- Cr2Mn2NbTa (Imm2): PET-OMat-S (machine-learned potential) Voigt–Reuss–Hill shear modulus 60.30 GPa, E_Hill 165.2 GPa, Poisson's ratio from the Hill-averaged bulk and shear moduli 0.369, speed of sound (longitudinal, polycrystalline) 5.411 km/s, isotropic aggregate VS 2.462 km/s, Debye temperature (elastic) 346.4 K
- Ga2ZrHf (P21/c): PET-MAD-S 1.6 (machine-learned potential) Voigt–Reuss–Hill shear modulus 71.52 GPa, E_Hill 177.6 GPa, highest Γ-point phonon frequency of the simulation cell 244.8 1/cm, energy relative to the I-4m2 ordering 2.229 meV per atom, Poisson's ratio from the Hill-averaged bulk and shear moduli 0.241, speed of sound (longitudinal, polycrystalline) 4.822 km/s
- NbSrNO2 (P4/mmm): PET-MAD-S 1.6 (machine-learned potential) Voigt–Reuss–Hill shear modulus 112.5 GPa, E_Hill 278.5 GPa, total-energy difference E − E_Ima2 84.65 meV per atom, Poisson's ratio from the Hill-averaged bulk and shear moduli 0.238, speed of sound (longitudinal, polycrystalline) 7.579 km/s, isotropic aggregate VS 4.446 km/s
- ZnPb2Sn3Te5Se (Cm): PET-MAD-S 1.6 (machine-learned potential) Voigt–Reuss–Hill shear modulus 14.67 GPa, E_Hill 37.32 GPa, Poisson's ratio from the Hill-averaged bulk and shear moduli 0.272, speed of sound (longitudinal, polycrystalline) 2.692 km/s, isotropic aggregate VS 1.506 km/s, Debye temperature (elastic) 155.2 K
- ScTe4 (P4/mcc): GGA-PBEsol Voigt–Reuss–Hill shear modulus 20.41 GPa, E_Hill 50.03 GPa, elastic stiffness coefficient c11 82.59 GPa, elastic stiffness coefficient c12 28.38 GPa, elastic stiffness coefficient c13 6.91 GPa, elastic stiffness coefficient c33 44.46 GPa
- Sn7Rh2Ca (I4/mmm): MACE-MPA-0 (machine-learned potential) Voigt–Reuss–Hill shear modulus 24.22 GPa, E_Hill 64.46 GPa, elastic stiffness coefficient c11 99.58 GPa, elastic stiffness coefficient c12 45.23 GPa, elastic stiffness coefficient c13 45.30 GPa, elastic stiffness coefficient c33 99.98 GPa
- Bi2NaLiS4 (P2/m), constrained to the LiNaBi2Se4 lattice: PET-MAD-S 1.6 (machine-learned potential) Voigt–Reuss–Hill shear modulus 16.89 GPa, E_Hill 41.67 GPa, Poisson's ratio from the Hill-averaged bulk and shear moduli 0.234, speed of sound (longitudinal, polycrystalline) 3.234 km/s, isotropic aggregate VS 1.906 km/s, Debye temperature (elastic) 213.0 K
- AlSbSSe3 (P1): MACE-MPA-0+D3(BJ) (machine-learned potential) (remark: doubtful: it relaxed to a cell whose proportions differ from the given one's by over 8%) Voigt–Reuss–Hill shear modulus 12.81 GPa, E_Hill 32.32 GPa, Poisson's ratio from the Hill-averaged bulk and shear moduli 0.261, speed of sound (longitudinal, polycrystalline) 3.009 km/s, isotropic aggregate VS 1.711 km/s, Debye temperature (elastic) 190.1 K
- UCo2P2 (P4/nmm): MACE-MPA-0 (machine-learned potential) Voigt–Reuss–Hill shear modulus 80.87 GPa, E_Hill 209.3 GPa, elastic stiffness coefficient c11 267.0 GPa, elastic stiffness coefficient c12 103.8 GPa, elastic stiffness coefficient c13 125.5 GPa, elastic stiffness coefficient c33 283.6 GPa
- AlFe2Re (F-43m): SevenNet-0 (machine-learned potential) Voigt–Reuss–Hill shear modulus 24.85 GPa, E_Hill 71.59 GPa, elastic stiffness coefficient c11 202.9 GPa, elastic stiffness coefficient c12 198.2 GPa, elastic stiffness coefficient c44 71.78 GPa, Poisson's ratio from the Hill-averaged bulk and shear moduli 0.440
- Li2MgSn (F-43m): SevenNet-0 (machine-learned potential) Voigt–Reuss–Hill shear modulus 6.11 GPa, E_Hill 17.22 GPa, elastic stiffness coefficient c11 32.18 GPa, elastic stiffness coefficient c12 31.67 GPa, elastic stiffness coefficient c44 19.14 GPa, Poisson's ratio from the Hill-averaged bulk and shear moduli 0.410
- C6H6Al2F2O4 (P-1): rVV10 Voigt–Reuss–Hill shear modulus 11.56 GPa, E_Hill 30.13 GPa, Poisson's ratio from the Hill-averaged bulk and shear moduli 0.303
- TiMoHf2O8 (C222): PET-OMat-S (machine-learned potential) Voigt–Reuss–Hill shear modulus 46.08 GPa, E_Hill 127.2 GPa, Poisson's ratio from the Hill-averaged bulk and shear moduli 0.380, speed of sound (longitudinal, polycrystalline) 6.050 km/s, isotropic aggregate VS 2.660 km/s, Debye temperature (elastic) 376.8 K
- MnNb8 (I4/mmm): GFN1-xTB (tight binding) Voigt–Reuss–Hill shear modulus 38.70 GPa, E_Hill 102.4 GPa, elastic stiffness coefficient c11 133.4 GPa, elastic stiffness coefficient c12 74.66 GPa, elastic stiffness coefficient c13 78.71 GPa, elastic stiffness coefficient c33 136.2 GPa
- Ga6InN7 (R3m): PET-OMat-S (machine-learned potential) Voigt–Reuss–Hill shear modulus 94.63 GPa, E_Hill 235.9 GPa, elastic stiffness coefficient c11 301.3 GPa, elastic stiffness coefficient c12 87.79 GPa, elastic stiffness coefficient c13 68.69 GPa, elastic stiffness coefficient c33 343.8 GPa
- ZnMgNa2F6 (R3): SevenNet-0 (machine-learned potential) Voigt–Reuss–Hill shear modulus 28.11 GPa, E_Hill 73.07 GPa, elastic stiffness coefficient c11 107.1 GPa, elastic stiffness coefficient c12 50.15 GPa, elastic stiffness coefficient c13 38.70 GPa, elastic stiffness coefficient c33 84.59 GPa
- Mo2CrMn (Fm-3m): GGA-PBEsol (remark: doubtful) Voigt–Reuss–Hill shear modulus 106.5 GPa, Poisson's ratio from the Hill-averaged bulk and shear moduli 0.333, speed of sound (longitudinal, polycrystalline) 6.694 km/s, isotropic aggregate VS 3.351 km/s, Debye temperature (elastic) 475.0 K
- Mn2GaS4 (Fd-3m): MACE-MPA-0 (machine-learned potential) (remark: not the ground state) Voigt–Reuss–Hill shear modulus 28.13 GPa, E_Hill 73.63 GPa, elastic stiffness coefficient c11 90.72 GPa, elastic stiffness coefficient c12 51.01 GPa, elastic stiffness coefficient c44 35.52 GPa, Poisson's ratio from the Hill-averaged bulk and shear moduli 0.309
- Ag4SiGeS6 (P1): PET-OMat-S (machine-learned potential) Voigt–Reuss–Hill shear modulus 15.59 GPa, E_Hill 42.40 GPa, Poisson's ratio from the Hill-averaged bulk and shear moduli 0.359, speed of sound (longitudinal, polycrystalline) 3.974 km/s, isotropic aggregate VS 1.862 km/s, Debye temperature (elastic) 221.7 K
- Ba2GaSnAs (P21/m): MACE-MPA-0 (machine-learned potential) Voigt–Reuss–Hill shear modulus 12.28 GPa, E_Hill 31.19 GPa, Poisson's ratio from the Hill-averaged bulk and shear moduli 0.270, speed of sound (longitudinal, polycrystalline) 2.806 km/s, isotropic aggregate VS 1.576 km/s, Debye temperature (elastic) 157.9 K
- GaW2C (R3m), constrained to the Nb2GaC lattice: PET-OMAD-S (machine-learned potential) Voigt–Reuss–Hill shear modulus 72.05 GPa, E_Hill 183.1 GPa, elastic stiffness coefficient c11 226.8 GPa, elastic stiffness coefficient c12 72.65 GPa, elastic stiffness coefficient c13 90.14 GPa, elastic stiffness coefficient c33 240.9 GPa
- AlNa2F5 (Immm): PET-MAD-S 1.6 (machine-learned potential) Voigt–Reuss–Hill shear modulus 33.40 GPa, E_Hill 83.82 GPa, Poisson's ratio from the Hill-averaged bulk and shear moduli 0.255, speed of sound (longitudinal, polycrystalline) 5.932 km/s, isotropic aggregate VS 3.402 km/s, Debye temperature (elastic) 490.4 K
- Ga5InPSb5 (P3m1): GGA-PBEsol Voigt–Reuss–Hill shear modulus 28.71 GPa, E_Hill 72.73 GPa, elastic stiffness coefficient c11 92.30 GPa, elastic stiffness coefficient c12 33.78 GPa, elastic stiffness coefficient c13 27.40 GPa, elastic stiffness coefficient c33 106.4 GPa
- La3Hg2Sn4 (C2/m): PET-OMAD-S (machine-learned potential) Voigt–Reuss–Hill shear modulus 24.21 GPa, E_Hill 63.19 GPa, Poisson's ratio from the Hill-averaged bulk and shear moduli 0.305, speed of sound (longitudinal, polycrystalline) 3.211 km/s, isotropic aggregate VS 1.701 km/s, Debye temperature (elastic) 185.3 K